First-principles data

CH$_3$CH$_2$OH-based thermal ALD of iridium from [Ir(η⁵-C5H5)(1,5-COD)] on Ir(111), doses: 10 Pa for 2 s then 100 Pa for 10 s, with 5 s purges, cod: 1,5-cyclooctadiene / a mean-field microkinetic model on r²SCAN+rVV10//rev-vdW-DF2 (worse than guessing on published processes) (remark: this model missed its lab check; the model has no sink for the precursor's carbon, so any that stays limits growth; no growth of Ir, with solid C favoured; that may be false, as this functional puts deposition too far uphill) / net per-cycle Ir growth at 100 °C: 0.00 atoms/nm² / net per-cycle Ir growth at 200 °C: 0.00 atoms/nm² / net per-cycle Ir growth at 400 °C: 0.00 atoms/nm²